Calculated properties

lanthanum nickel copper germanide La₂NiCuGe₂ (P6̄m2) by HSE => density of states within about 0.2 eV of the Fermi level 0.297 states/eV per atom